{"compound": "wurtzite aluminum nitride", "space_group": "P6_3mc, No. 186", "system": "Si substituting for Al neighboring Y substituting for Al, charge 0, spin 1/2, about C1 symmetry, nucleus: Al with 4 N at 1.87 to 1.90 Å, 3.13 Å from the atom with the most spin", "method": "HSE06", "remark": "the isotropic part lacks core polarization", "isotropic ²⁷Al hyperfine coupling a [MHz]": 33.8, "axial ²⁷Al hyperfine coupling b (A∥ = a + 2b) [MHz]": 1.85}
{"compound": "α-aluminum oxide", "space_group": "R-3c, No. 167", "system": "Mg substituting for Al neighboring N substituting for O, charge +1, spin 1/2, about C1 symmetry, nucleus: Al with 5 O at 1.85 to 1.97 Å and 1 N at 1.93 Å, 1.93 Å from the atom with the most spin", "method": "PBEsol on HSE06 geometries", "remark": "the isotropic part lacks core polarization", "isotropic ²⁷Al hyperfine coupling a [MHz]": -20.1, "axial ²⁷Al hyperfine coupling b (A∥ = a + 2b) [MHz]": 0.98}